Calculated properties

Compound	Space group	Case	Method	Remark	Result
rhombohedral SnSi7C2Ge6	R3m	biaxially strained by +1.6% in the (0001) plane	BEEF-vdW	-	E_strained − E_unstrained 5.719 meV/atom; avg. in-plane stress (+ = tension) 2.866 GPa
stannite CdCu2GeTe4	-	+2% [001] uniaxial strain, lateral dimensions fixed	GAM	-	E_strained − E_unstrained 1.590 meV/atom; axial stress under uniaxial loading (tensile positive) 0.951 GPa
hexagonal cadmium telluride	-	applied [11-20]–[1-100] shear of +2.4%	Stillinger-Weber (force field)	-	E_strained − E_unstrained 0.961 meV/atom; shear stress τ 0.368 GPa
Mg2HfBiO6	R3	-1.2% biaxial strain in the (0001) plane	PET-MAD-S 1.6 (machine-learned potential)	-	E_strained − E_unstrained 3.513 meV/atom; avg. in-plane stress (+ = tension) -3.853 GPa
cubic monosilane (SiH4)	I-43m	-2.4% (111) biaxial strain, out-of-plane dimension fixed	r2SCAN+rVV10	-	E_strained − E_unstrained 1.240 meV/atom; avg. in-plane stress (+ = tension) -0.409 GPa
monoclinic AlIn4PAs4	Cm	biaxially strained by -1% in the (001) plane	DFT (PBEsol)	-	E_strained − E_unstrained 1.686 meV/atom; avg. in-plane stress (+ = tension) -1.015 GPa
tetragonal KRbBrI	P4/mmm	+1.6% (110) biaxial strain, out-of-plane dimension fixed	DFT (PBEsol)	-	E_strained − E_unstrained 2.015 meV/atom; avg. in-plane stress (+ = tension) 0.482 GPa
rhombohedral RaMoF6 (radium molybdenum fluoride)	R-3m	biaxially strained by -1% in the (11-20) plane	r2SCAN meta-GGA	doubtful: the cells may be in different spin or electronic states, so their differences needn't come from the stated change	E_strained − E_unstrained -18.40 meV/atom
MoPd4Ag	Pmmm	+2.4% biaxial strain in the (010) plane, other dimensions held	PET-OMAD-S (machine-learned potential)	-	E_strained − E_unstrained 19.91 meV/atom; avg. in-plane stress (+ = tension) 8.299 GPa
orthorhombic GaIn4P3As2	Imm2	biaxially strained by -1% in the (001) plane	PET-OMat-S (machine-learned potential)	-	E_strained − E_unstrained 1.360 meV/atom; avg. in-plane stress (+ = tension) -0.851 GPa
Sn4GeTe5	I4	+1% biaxial strain in the (001) plane	PET-OMAD-S (machine-learned potential)	-	E_strained − E_unstrained 2.212 meV/atom; avg. in-plane stress (+ = tension) 1.153 GPa
monoclinic TiW2NiSi4 (titanium tungsten nickel silicide)	Pm	under uniaxial strain of +2.4% in the [010] direction	PET-OMat-S (machine-learned potential)	doubtful: it relaxed to a cell whose proportions differ from the given one's by over 8%	E_strained − E_unstrained 3.442 meV/atom; axial stress under uniaxial loading (tensile positive) 3.590 GPa
Ge7Si	Cm	+2.25% uniaxial strain along [100], other dimensions held	r2SCAN meta-GGA	-	E_strained − E_unstrained 5.477 meV/atom; axial stress under uniaxial loading (tensile positive) 3.671 GPa
zircon scandium vanadate	-	biaxially strained by -3% in the (110) plane	r2SCAN meta-GGA	-	E_strained − E_unstrained 16.25 meV/atom; avg. in-plane stress (+ = tension) -7.281 GPa
ZrMo2SiC4	P3m1	-0.5% biaxial strain in the (11-20) plane	PET-OMAD-S (machine-learned potential)	-	E_strained − E_unstrained 0.591 meV/atom; avg. in-plane stress (+ = tension) -1.438 GPa
cubic C4H6AuF6N2P	Pa-3	under uniaxial strain of -1% in the [110] direction	rVV10	doubtful: the cell may not be fully relaxed	E_strained − E_unstrained 0.085 meV/atom
monoclinic intermetallic Fe2Pd2Ni3	C2/m	+1.6% (001) biaxial strain, out-of-plane dimension fixed	EAM (force field)	-	E_strained − E_unstrained 6.423 meV/atom; avg. in-plane stress (+ = tension) 4.995 GPa
FeSi-type cobalt monosilicide	-	+3% (110) biaxial strain, out-of-plane dimension fixed	GFN1-xTB (tight binding)	-	E_strained − E_unstrained 25.22 meV/atom; avg. in-plane stress (+ = tension) 10.64 GPa
monoclinic LiLa2TaO6 (lithium lanthanum tantalum oxide)	P21/c	applied [100]–[010] shear of +2.4%	r2SCAN+SOC	-	E_strained − E_unstrained 1.127 meV/atom; shear stress τ 1.165 GPa
orthorhombic InGa2Sc3N6 (indium gallium scandium nitride)	Amm2	+2% (001) biaxial strain, out-of-plane dimension fixed	PET-MAD-S 1.6 (machine-learned potential)	-	E_strained − E_unstrained 10.92 meV/atom; avg. in-plane stress (+ = tension) 6.522 GPa
cubic intermetallic CrIr3	Pm-3m	applied [110]–[001] shear of +1.5%	PET-OMat-S (machine-learned potential)	-	E_strained − E_unstrained 2.519 meV/atom; shear stress τ 3.842 GPa
NiAs-type barium monoxide	P63/mmc	-2.4% (11-20) biaxial strain, out-of-plane dimension fixed	WC	-	E_strained − E_unstrained 13.93 meV/atom; avg. in-plane stress (+ = tension) -4.806 GPa
trigonal Li2TeCl6	P-31m	under uniaxial strain of +4.5% in the [1-100] direction	r2SCAN+D3(BJ)	-	E_strained − E_unstrained 5.283 meV/atom; axial stress under uniaxial loading (tensile positive) 1.648 GPa
monoclinic ZnAg2SiS4	Pc	+1.5% [001] uniaxial strain, lateral dimensions fixed	MACE-MPA-0 (machine-learned potential)	-	E_strained − E_unstrained 1.233 meV/atom; axial stress under uniaxial loading (tensile positive) 1.221 GPa
orthorhombic PbSn2Se3 (lead tin selenide)	Immm	biaxially strained by +0.75% in the (001) plane	r2SCANh	-	E_strained − E_unstrained 1.221 meV/atom; avg. in-plane stress (+ = tension) 1.027 GPa
orthorhombic intermetallic La3Ni2Sn7	Cmmm	under uniaxial strain of -2.4% in the [010] direction	SevenNet-0 (machine-learned potential)	-	E_strained − E_unstrained 2.526 meV/atom; axial stress under uniaxial loading (tensile positive) -1.338 GPa
AlBN2	P3m1	+1.5% biaxial strain in the (0001) plane, other dimensions held	PET-OMat-S (machine-learned potential)	-	E_strained − E_unstrained 6.384 meV/atom; avg. in-plane stress (+ = tension) 7.909 GPa
In2Al5P5Sb2	R3m	-3% uniaxial strain along [11-20]	PET-OMat-S (machine-learned potential)	-	E_strained − E_unstrained 6.445 meV/atom; axial stress under uniaxial loading (tensile positive) -2.756 GPa
rock-salt ZnO	Fm-3m	-0.75% uniaxial strain along [001]	rigid-ion Morse (force field)	-	E_strained − E_unstrained 0.428 meV/atom; axial stress under uniaxial loading (tensile positive) -2.057 GPa
cubic intermetallic ErZrCo2	Fm-3m	+3% (110) biaxial strain, out-of-plane dimension fixed	MACE-MPA-0 (machine-learned potential)	-	E_strained − E_unstrained 22.20 meV/atom; avg. in-plane stress (+ = tension) 6.453 GPa
orthorhombic LiMgFeO3 (lithium magnesium iron oxide)	Imm2	+1.5% [001] uniaxial strain, lateral dimensions fixed	PET-OMat-S (machine-learned potential)	-	E_strained − E_unstrained 1.583 meV/atom; axial stress under uniaxial loading (tensile positive) 3.645 GPa
brownmillerite-type In2Sr2O5	-	biaxially strained by +1.6% in the (100) plane	SevenNet-l3i5 (machine-learned potential)	-	E_strained − E_unstrained 3.723 meV/atom; avg. in-plane stress (+ = tension) 2.284 GPa